DFT results

Task: estimate the rev-vdW-DF2 result for the band of the Si-O stretch of OH bonded to Si (mixed with the bend of OH bonded to Si; motion of the slab's own bonds; 5 modes per cell) at the reacting site before the step O-SiMe3* + MoO2Cl2 → O-MoO2Cl* + SiMe3Cl (earlier: SiMe3(NMe2) binds at O-H and loses NMe2 as HNMe2) on α-cristobalite SiO₂(101) surface with 4.9 single silanol groups per nm² (1.6 nm² cell).
Answer: average length of the stretching bonds 1.644 Å

Task: estimate the r²SCAN+rVV10 result for the band of the Si-H stretch of SiH bonded to three Si (2 modes per cell) at the reacting site after the step O-H* + O-MoO2Cl* → (O)2MoO2* + HCl (earlier: MoO2Cl2 binds at O-H and loses Cl as HCl) on OH/H-terminated Si(100)-(2×1) (one of each per dimer, all OH on the same side of the dimer row) (1.2 nm² cell) (remark: the product may have lower forms).
Answer: average length of the stretching bonds 1.489 Å and longitudinal Cartesian force constant between the bonded atoms 16.4 eV/Å²